Task: estimate the MACE-MPA-0 (machine-learned potential) result for BaSrZrTiO$_{6}$ (Pmmm).
Answer: formation energy -3.29 eV/atom

Q: What does PBE+D3(BJ) give for AgBiPI (R3m)?
A: The formation energy is -0.13 eV/atom.

Q: What does PBE give for GaPb2BiO6 (Fm-3m)?
A: The formation energy is -1.09 eV/atom.

Task: estimate the r2SCAN result for Hf$_{2}$SSe$_{3}$ (P3m1) (remark: doubtful: it includes the strain energy of another functional's geometry).
Answer: formation energy -1.61 eV/atom

Q: What does PET-OMat-S (machine-learned potential) give for Pb$_{2}$Zn$_{2}$S$_{3}$Se (P3m1)?
A: The formation energy is -0.52 eV/atom.

Task: estimate the r2SCAN result for MoPtSe$_{4}$ (P$\bar{6}$m2) (remark: doubtful: it includes the strain energy of another functional's geometry).
Answer: formation energy -0.28 eV/atom

Task: estimate the PBEsol result for PbSnO$_{2}$ (P4mm) (remark: doubtful: it includes the strain energy of another functional's geometry).
Answer: formation energy -1.25 eV/atom

Q: What does rev-vdW-DF2 give for ScBN$_{2}$ (P3m1)?
A: The formation energy is -0.68 eV/atom.

Task: estimate the PBEsol+D3(BJ) result for Cd$_{8}$SSe$_{4}$Te$_{3}$ (P3m1) (remark: doubtful: it includes the strain energy of another functional's geometry).
Answer: formation energy -0.36 eV/atom

Q: What does PET-MAD-S 1.6 (machine-learned potential) give for Hg$_{2}$AsI (R$\bar{3}$m)?
A: The formation energy is -0.02 eV/atom.

Q: What does PBE+U give for KV$_{2}$F$_{7}$ (Cmmm)?
A: The formation energy is -3.21 eV/atom.

Task: estimate the MACE-MPA-0 (machine-learned potential) result for CoAgCu$_{2}$ (C2/m).
Answer: formation energy 0.25 eV/atom

Task: estimate the PBEsol result for cubic spinel dicadmium stannate (remark: doubtful: it includes the strain energy of another functional's geometry).
Answer: formation energy -1.28 eV/atom

Task: estimate the MS2 result for HgZn$_{5}$S$_{6}$ (P3m1) (remark: doubtful: it includes the strain energy of another functional's geometry).
Answer: formation energy -0.68 eV/atom

Task: estimate the PBE result for V$_{3}$PdZn$_{8}$ (P4/mmm) (remark: not the ground state; doubtful).
Answer: formation energy -0.06 eV/atom

Q: What does PBEsol give for Ti4In2SiO (P-3m1)?
A: The formation energy is -0.83 eV/atom.

Task: estimate the PET-OMat-S (machine-learned potential) result for wurtzite magnesium selenide (P6$_{3}$mc).
Answer: formation energy -1.26 eV/atom
In the lab, MgSe (phase not stated) shows a formation enthalpy of -65.2 kcal/mol (298 K).

Q: What does r2SCAN give for AlInAs$_{2}$ (P$\bar{3}$m1) (remark: doubtful: it includes the strain energy of another functional's geometry)?
A: The formation energy is -0.01 eV/atom.

Task: estimate the PBE result for InGa4P4Sb (R3m) (remark: doubtful: it includes the strain energy of another functional's geometry).
Answer: formation energy -0.27 eV/atom

Q: What does PBE give for ScNbO4 (Cmc21)?
A: The formation energy is -3.00 eV/atom.

Q: What does PET-MAD-S 1.6 (machine-learned potential) give for Sc$_{2}$InGaN$_{4}$ (P2/m)?
A: The formation energy is -1.11 eV/atom.

Q: What does PBE give for TaW$_{2}$N$_{3}$ (P$\bar{6}$2c)?
A: The formation energy is -0.44 eV/atom.

Task: estimate the MACE-MPA-0 (machine-learned potential) result for Ca$_{3}$HfTiO$_{7}$ (I4mm).
Answer: formation energy -3.27 eV/atom

Q: What does SevenNet-0 (machine-learned potential) give for CuPb2TeO6 (I4/m)?
A: The formation energy is -1.00 eV/atom.

Task: estimate the PBE result for HfSnS$_{4}$ (Cmmm).
Answer: formation energy -0.83 eV/atom

Q: What does LAK give for Sc5PtSb3 (P63/mcm) (remark: doubtful: it includes the strain energy of another functional's geometry)?
A: The formation energy is -0.90 eV/atom.

Q: What does SevenNet-0 (machine-learned potential) give for Pt$_{3}$B (Pnma)?
A: The formation energy is -0.15 eV/atom.

Q: What does SevenNet-l3i5 (machine-learned potential) give for KScTi$_{2}$O$_{6}$ (Pmm2)?
A: The formation energy is -2.96 eV/atom.

Q: What does PET-OMat-S (machine-learned potential) give for InGaAlSb$_{3}$ (Imm2)?
A: The formation energy is -0.12 eV/atom.

Task: estimate the PBE result for BaSrZr$_{2}$O$_{6}$ (P4/mmm).
Answer: formation energy -3.28 eV/atom

Task: estimate the r2SCAN result for Co$_{2}$Pt$_{2}$SiGe (P$\bar{6}$m2) (remark: doubtful).
Answer: formation energy -0.26 eV/atom

Task: estimate the LAK result for PbCdSe$_{2}$ (P4/mmm).
Answer: formation energy -0.63 eV/atom